Within r²SCAN, the (103) surface of Ni2LaAs2 (I4/mmm) (non-spin-polarized) is found to have a work function Φ of 3.72 eV.

Within r²SCAN, the (11-23) surface of BeCo2Ge (P-6m2) is found to have a work function Φ of 4.56 eV.

The (20-1) surface of NiFeY3 (C2/m) (non-spin-polarized) was studied in LDA, where its work function Φ equals 2.82 eV.

The (11-20) surface of Mn4Co4Ni (P-3m1) was studied in r²SCAN, where its work function Φ equals 4.55 eV.

The (112) surface of GaIr3Mn4 (I-4m2) was studied in r²SCAN, where its work function Φ equals 4.35 eV.

Within r²SCAN+rVV10, the (111) surface of ordered Mg0.5Cd0.5As4 (P-1) is found to have a work function Φ of 5.10 eV.

The (106) surface of Al10Co3Fe7 (P2/m) was studied in GGA-PBEsol, where its work function Φ equals 4.71 eV.

Within r²SCAN, the (110) surface of CuMn4Ge (P4/mmm) is found to have a work function Φ of 4.56 eV.

The (11-2) surface of Ca2MnRuO6 (P21/c) was studied in r²SCAN, where its work function Φ equals 5.03 eV.

The (10-12) surface of GaCuFe (P6_3/mmc) was studied in r²SCAN, where its work function Φ equals 4.62 eV.

The (221) surface of ZnHf (Pm-3m) was studied in r²SCAN, where its work function Φ equals 4.00 eV.

Within r²SCAN+rVV10, the (110) surface of MnGeSb2 (I-42d) is found to have a work function Φ of 4.78 eV.

Within r²SCAN, the (310) surface of SnNi3N (Pm-3m) (non-spin-polarized) is found to have a work function Φ of 4.56 eV.

Within GGA-PBEsol, the (102) surface of CoRhAs (Pnma) is found to have a work function Φ of 4.74 eV.

The (112) surface of FeNbGe (Pnma) was studied in r²SCAN, where its work function Φ equals 4.49 eV.

Within r²SCAN+rVV10, the (11-26) surface of Tb2OI2 (R-3m) is found to have a work function Φ of 3.26 eV.

Within r²SCAN, the (110) surface of Ti2MnIn (Fm-3m) is found to have a work function Φ of 4.46 eV.

The (01-12) surface of corundum-type titanium(III) oxide was studied in r²SCAN, where its work function Φ equals 2.93 eV. Measurements on Ti2O3 (R-3c) find a work function of 3.9 eV (single crystal, (10-12) face, UHV cleaved).

Within r²SCAN, the (103) surface of V2Fe4ZnSi (P4/mmm) is found to have a work function Φ of 4.06 eV.

The (001) surface of AlVTi2 (Cmcm) was studied in r²SCAN, where its work function Φ equals 4.48 eV.

Within r²SCAN+rVV10, the (011) surface of AgAsSe (Pnma) is found to have a work function Φ of 5.30 eV.

Within r²SCAN, the (20-1) surface of Zr4V3CrAs4 (P21/m) is found to have a work function Φ of 3.61 eV.

Within r²SCAN, the (210) surface of WKO3 (Pm-3m) is found to have a work function Φ of 2.79 eV.

Within r²SCAN, the (100) surface of Be4FeNb (F-43m) is found to have a work function Φ of 3.72 eV.